Calculations on orthorhombic Rb<sub>2</sub>TeS<sub>2</sub> [Cmc2<sub>1</sub>] with DFT-LDA yield a ΔE<sub>f</sub> of -0.92 eV atom⁻¹.
With DFT (PBEsol), we obtain for tetragonal Li<sub>5</sub>InF<sub>8</sub> [I-4m2] a ΔE<sub>f</sub> of -2.80 eV atom⁻¹.
With r2SCAN meta-GGA, we obtain for hexagonal ZrWC [P-62m] a ΔE<sub>f</sub> of 0.06 eV atom⁻¹.
With r²SCAN+D3(BJ)-ATM+SOC, we obtain for triclinic Hg<sub>3</sub>As<sub>2</sub>Cl<sub>2</sub> [P-1] a ΔE<sub>f</sub> of -0.41 eV atom⁻¹.